| Compound | Space group | Case | Functional | Remark | Result |
|---|---|---|---|---|---|
| hexagonal SnTi₃ | - | Al_Sn center, 1 of 6 replaced | PBEsol | - | substitution energy E_sub 0.3 eV |
| Ta4Se3S5 | Cm | - | SevenNet-0 (machine-learned potential) | doubtful: it includes the strain energy of another functional's geometry | E_f -0.9 eV/atom |
| N₂Sc₄Se₃ | #12 | Ge_N center, 1 of 6 replaced | SevenNet-0 (machine-learned potential) | - | substitution energy E_sub 3.1 eV |
| SSb₄Te₅ | #8 | 2D sheet, 1 ML | HSE06+D3 | - | computed E_gap 1.0 eV |